Simulation summary

We ran DFT (r2SCAN) on orthorhombic Sn7Co2La3 in Cmmm and found that its stiffness coefficient c44 is 36.1 GPa, its stiffness coefficient c55 is 50.8 GPa and its stiffness coefficient c66 is 34.8 GPa.
We ran r²SCAN+U on NiTiO3 in R3c and found that its stiffness coefficient c11 is 334 GPa, its stiffness coefficient c12 is 148 GPa, its stiffness coefficient c13 is 133 GPa, its stiffness coefficient c33 is 295 GPa, its stiffness coefficient c44 is 76.5 GPa and its stiffness coefficient c14 is 8.9 GPa.
We ran DFT (r2SCAN) on monoclinic BiNdSr2O6 in P2_1/c and found that its stiffness coefficient c44 is 61.4 GPa, its stiffness coefficient c55 is 50.8 GPa, its stiffness coefficient c66 is 71.5 GPa, its stiffness coefficient c15 is -0.3 GPa, its stiffness coefficient c25 is 9.1 GPa and its stiffness coefficient c35 is -10.3 GPa.
We ran DFT (r2SCAN) on tetragonal PdZnF4 in I-4 (remark: elastically unstable) and found that its stiffness coefficient c16 is 20.9 GPa.
When rhombohedral Y8PSe3S4 in R-3m is calculated with DFT (r2SCAN), the stiffness coefficient c11 is 150 GPa, the stiffness coefficient c12 is 49.7 GPa, the stiffness coefficient c13 is 68.3 GPa, the stiffness coefficient c33 is 134 GPa, the stiffness coefficient c44 is 72.7 GPa and the stiffness coefficient c14 is -29.7 GPa.
We ran DFT (r2SCAN) on Y3Se2S in Immm and found that its stiffness coefficient c44 is 24.6 GPa, its stiffness coefficient c55 is 88.5 GPa and its stiffness coefficient c66 is 23.7 GPa.
When monoclinic NbZr2 in C2/m is calculated with DFT (r2SCAN), the stiffness coefficient c11 is 148 GPa, the stiffness coefficient c12 is 90.3 GPa, the stiffness coefficient c13 is 86.6 GPa, the stiffness coefficient c22 is 146 GPa, the stiffness coefficient c23 is 75.1 GPa and the stiffness coefficient c33 is 155 GPa.
We ran DFT (r2SCAN) on NbCrP in Pnma and found that its stiffness coefficient c44 is 157 GPa, its stiffness coefficient c55 is 125 GPa and its stiffness coefficient c66 is 161 GPa.
We ran DFT (r2SCAN) on monoclinic RuLaSi2 in P2_1/m and found that its stiffness coefficient c11 is 235 GPa, its stiffness coefficient c12 is 104 GPa, its stiffness coefficient c13 is 70.1 GPa, its stiffness coefficient c22 is 165 GPa, its stiffness coefficient c23 is 80.3 GPa and its stiffness coefficient c33 is 225 GPa.
When monoclinic CuLaSe2 in P2_1/c is calculated with r²SCAN+rVV10, the stiffness coefficient c11 is 107 GPa, the stiffness coefficient c12 is 52.7 GPa, the stiffness coefficient c13 is 58.4 GPa, the stiffness coefficient c22 is 75.4 GPa, the stiffness coefficient c23 is 50.7 GPa and the stiffness coefficient c33 is 159 GPa.
When triclinic U3K2Te4O18 in P-1 is calculated with DFT (r2SCAN), the stiffness coefficient c44 is 29.8 GPa, the stiffness coefficient c55 is 19.8 GPa, the stiffness coefficient c66 is 25.9 GPa, the stiffness coefficient c14 is 1.5 GPa, the stiffness coefficient c15 is -3.0 GPa and the stiffness coefficient c16 is 2.9 GPa.
When monoclinic NaK3Si4 in P2_1/c is calculated with DFT (r2SCAN), the stiffness coefficient c44 is 10.9 GPa, the stiffness coefficient c55 is 12.0 GPa, the stiffness coefficient c66 is 8.8 GPa, the stiffness coefficient c15 is 1.5 GPa, the stiffness coefficient c25 is -0.3 GPa and the stiffness coefficient c35 is -1.4 GPa.
We ran DFT (r2SCAN) on hexagonal AlMnSm3S7 in P6_3 and found that its stiffness coefficient c11 is 114 GPa, its stiffness coefficient c12 is 35.7 GPa, its stiffness coefficient c13 is 48.1 GPa, its stiffness coefficient c33 is 85.2 GPa and its stiffness coefficient c44 is 41.3 GPa.
When triclinic GaS2 in P-1 is calculated with r²SCAN+rVV10, the stiffness coefficient c44 is 18.2 GPa, the stiffness coefficient c55 is 14.2 GPa, the stiffness coefficient c66 is 9.5 GPa, the stiffness coefficient c14 is 1.3 GPa, the stiffness coefficient c15 is 1.0 GPa and the stiffness coefficient c16 is 0.4 GPa.
We ran r²SCAN+rVV10 on triclinic BaB2Te2S6 in P-1 and found that its stiffness coefficient c11 is 20.6 GPa, its stiffness coefficient c12 is 14.3 GPa, its stiffness coefficient c13 is 15.5 GPa, its stiffness coefficient c22 is 35.5 GPa, its stiffness coefficient c23 is 16.6 GPa and its stiffness coefficient c33 is 50.6 GPa.
When Ni3Cu in C2/m is calculated with DFT (r2SCAN), the stiffness coefficient c11 is 362 GPa, the stiffness coefficient c12 is 109 GPa, the stiffness coefficient c13 is 135 GPa, the stiffness coefficient c22 is 356 GPa, the stiffness coefficient c23 is 153 GPa and the stiffness coefficient c33 is 322 GPa.
When triclinic C18H28MnN6O2S2 in P-1 is calculated with r²SCAN+rVV10, the stiffness coefficient c24 is -1.7 GPa, the stiffness coefficient c25 is -3.3 GPa, the stiffness coefficient c26 is 1.9 GPa, the stiffness coefficient c34 is -4.1 GPa, the stiffness coefficient c35 is -7.7 GPa and the stiffness coefficient c36 is 2.5 GPa.
We ran r²SCAN+U on triclinic TaMnCa2O6 in P-1 and found that its stiffness coefficient c11 is 260 GPa, its stiffness coefficient c12 is 109 GPa, its stiffness coefficient c13 is 104 GPa, its stiffness coefficient c22 is 273 GPa, its stiffness coefficient c23 is 113 GPa and its stiffness coefficient c33 is 317 GPa.
When orthorhombic TbNiSO7H3 in Pnma is calculated with r²SCAN+U, the stiffness coefficient c11 is 156 GPa, the stiffness coefficient c12 is 57.5 GPa, the stiffness coefficient c13 is 59.4 GPa, the stiffness coefficient c22 is 124 GPa, the stiffness coefficient c23 is 49.3 GPa and the stiffness coefficient c33 is 139 GPa.
We ran DFT (r2SCAN) on triclinic GaCo4Fe7 in P-1 and found that its stiffness coefficient c44 is 69.4 GPa, its stiffness coefficient c55 is 126 GPa, its stiffness coefficient c66 is 101 GPa, its stiffness coefficient c14 is -2.1 GPa, its stiffness coefficient c15 is -1.3 GPa and its stiffness coefficient c16 is -46.5 GPa.
When monoclinic ammonium heptafluoroprotactinate(V) in P2_1/c is calculated with r²SCAN+rVV10, the stiffness coefficient c11 is 96.7 GPa, the stiffness coefficient c12 is 20.4 GPa, the stiffness coefficient c13 is 26.5 GPa, the stiffness coefficient c22 is 66.3 GPa, the stiffness coefficient c23 is 32.3 GPa and the stiffness coefficient c33 is 51.9 GPa.
When monoclinic CuCa3Sr in P2_1/m is calculated with DFT (r2SCAN), the stiffness coefficient c44 is 4.4 GPa, the stiffness coefficient c55 is 10.5 GPa, the stiffness coefficient c66 is 13.6 GPa, the stiffness coefficient c15 is 1.7 GPa, the stiffness coefficient c25 is 2.2 GPa and the stiffness coefficient c35 is 1.2 GPa.
We ran DFT (r2SCAN) on triclinic Mn3Ca3N5 in P-1 and found that its stiffness coefficient c44 is 51.1 GPa, its stiffness coefficient c55 is 49.3 GPa, its stiffness coefficient c66 is 56.0 GPa, its stiffness coefficient c14 is -8.0 GPa, its stiffness coefficient c15 is -3.6 GPa and its stiffness coefficient c16 is -12.9 GPa.
We ran r²SCAN+rVV10 on monoclinic Bi5Pd2Sr5 in C2/m and found that its stiffness coefficient c44 is 20.2 GPa, its stiffness coefficient c55 is 22.1 GPa, its stiffness coefficient c66 is 27.2 GPa, its stiffness coefficient c15 is 10.9 GPa, its stiffness coefficient c25 is 0.6 GPa and its stiffness coefficient c35 is 6.5 GPa.